DFT results

InSi2TaO8 in I-4m2, Cd substituting for In, 1 in 4 / PBE / substitutional energy: 3.4 eV
Cu3PTe4 in I-42m, Cd substituting for Cu (site 1 of 2), 1 in 12 / PBEsol / substitutional energy: -0.2 eV
CdI2-type magnesium dichloride, Au substitutional on Mg ($\mathrm{Au_{Mg}}$), substituted fraction x = 1/9 / PBE+D3(BJ) / substitutional energy: 5.8 eV
monoclinic hafnia, P substitutional on O ($\mathrm{P_{O}}$) (3-fold site), substituted fraction x = 1/16 / SevenNet-l3i5 (machine-learned potential) / substitutional energy: 7.4 eV
IrPdGe in P31m, Si substituting for Ge (next to 3 Ir and 6 Pd), 1 in 9 / PET-MAD-S 1.6 (machine-learned potential) / substitutional energy: -0.9 eV
Ta$_2$O$_5$ (tantala) in Cmmm, Zr substitutional on Ta ($\mathrm{Zr_{Ta}}$), substituted fraction x = 1/8 / MACE-MPA-0 (machine-learned potential) / substitutional energy: 0.3 eV
W$_4$Se$_5$S$_3$ in Cm, Bi substitutional on S ($\mathrm{Bi_{S}}$) (site 1 of 3), substituted fraction x = 1/6 / PBE (remark: doubtful: it includes the strain energy of another functional's geometry) / substitutional energy: 2.9 eV
Ti$_2$Ag in I4/mmm, In substitutional on Ag ($\mathrm{In_{Ag}}$), substituted fraction x = 1/9 / LDA / substitutional energy: -0.3 eV
Ti$_5$Nb in P6/mmm, Sc substitutional on Ti ($\mathrm{Sc_{Ti}}$) (14-fold site), substituted fraction x = 1/30 / PBE / substitutional energy: 0.2 eV
MgCoGeO$_4$ in Imma, Sn substitutional on Ge ($\mathrm{Sn_{Ge}}$), substituted fraction x = 1/4 / PBEsol / substitutional energy: 0.5 eV
ZrTiN2 in P4/mmm, Mn substituting for Ti, 1 in 8 / MACE-MPA-0 (machine-learned potential) / substitutional energy: 2.8 eV
GaAl$_3$N$_4$ in P-42m, Sn substitutional on Ga ($\mathrm{Sn_{Ga}}$), -3% biaxial strain in the (001) plane, 1/4 doping / LDA (remark: doubtful: it includes the strain energy of another functional's geometry) / substitutional energy: 3.7 eV
AlN in F-43m, Cd substituting for Al, 1 in 27 / revPBE+D3 (remark: doubtful: it includes the strain energy of another functional's geometry) / substitutional energy: 5.8 eV
In$_3$Ga$_2$AlP$_6$ in Cm, Zn substitutional on Ga ($\mathrm{Zn_{Ga}}$) (site 2 of 2), substituted fraction x = 1/6 / MACE-MPA-0+D3(BJ) (machine-learned potential) / substitutional energy: 0.2 eV
Mg$_4$TeO$_7$ in F-43m, Al substitutional on Mg ($\mathrm{Al_{Mg}}$), substituted fraction x = 1/8 / PET-OMat-S (machine-learned potential) / substitutional energy: -1.4 eV
SnGeSi in P3m1, Bi substituting for Ge (next to 3 Ge and 1 Sn), 1 in 8 / r2SCAN+D3(BJ) (remark: doubtful: it includes the strain energy of another functional's geometry) / substitutional energy: 0.9 eV
KNaI2 in R-3m, Br substituting for I, 1 in 14 / PBEsol / substitutional energy: -0.4 eV
Ti$_3$O in P-31c, N substitutional on O ($\mathrm{N_{O}}$) (site 1 of 2), substituted fraction x = 1/12 / r2SCAN / substitutional energy: 1.8 eV
hcp indium, Al at a substitutional site ($\mathrm{Al_{In}}$), substituted fraction x = 1/36 / PBE / substitutional energy: 0.5 eV
Ag3Cu3AlSn in Pm, Zn substituting for Cu (site 1 of 3), 1 in 12 / PET-OMAD-S (machine-learned potential) / substitutional energy: -0.1 eV
MgZnO$_2$ in P3m1, Ga substitutional on Zn ($\mathrm{Ga_{Zn}}$) (site 1 of 2), substituted fraction x = 1/8 / RPBE (remark: doubtful: it includes the strain energy of another functional's geometry) / substitutional energy: 0.3 eV
Cd$_4$S$_3$Se in P3m1, As substitutional on S ($\mathrm{As_{S}}$) (site 3 of 3), substituted fraction x = 1/12 / MACE-MPA-0 (machine-learned potential) / substitutional energy: 1.4 eV
YSc3AlN5 in R3m, O substituting for N (site 1 of 5), 1 in 15 / LDA (remark: doubtful: it includes the strain energy of another functional's geometry) / substitutional energy: -3.1 eV
montroydite (HgO) in Pnma, Br substituting for O, 1 in 16 / r2SCAN+D4 (remark: doubtful: it includes the strain energy of another functional's geometry) / substitutional energy: 1.4 eV
Al$_4$TeSe$_2$S in P3m1, I substitutional on Se ($\mathrm{I_{Se}}$) (site 1 of 2), substituted fraction x = 1/8 / LDA (remark: doubtful: it includes the strain energy of another functional's geometry) / substitutional energy: 1.0 eV
GaIn$_3$O$_6$ in R3, Si substitutional on In ($\mathrm{Si_{In}}$) (site 2 of 3), substituted fraction x = 1/12 / r2SCAN / substitutional energy: -1.1 eV
GeSi$_4$C in P3m1, As substitutional on Ge ($\mathrm{As_{Ge}}$), substituted fraction x = 1/4 / PET-OMAD-S (machine-learned potential) / substitutional energy: 1.0 eV
rutile-type vanadium(II) fluoride, C substitutional on F ($\mathrm{C_{F}}$), +0.5% biaxial strain in the (001) plane, 1/16 doping / PBEsol / substitutional energy: 4.6 eV
KAgGeF$_6$ in F-43m, In substitutional on Ge ($\mathrm{In_{Ge}}$), substituted fraction x = 1/4 / PBE / substitutional energy: 1.4 eV
Li$_{16}$Nb$_2$N$_8$O in R-3, Pb substitutional on Li ($\mathrm{Pb_{Li}}$) (next to 5 Li and 4 N), substituted fraction x = 1/16 / MACE-MPA-0+D3(BJ) (machine-learned potential) / substitutional energy: 3.8 eV
GaAlO$_3$ in R32, Ge substitutional on Ga ($\mathrm{Ge_{Ga}}$), substituted fraction x = 1/8 / PBEsol / substitutional energy: 2.8 eV
TiMo3CN3 in P3m1, P substituting for C, 1 in 4 / SCAN (remark: doubtful: it includes the strain energy of another functional's geometry) / substitutional energy: 1.0 eV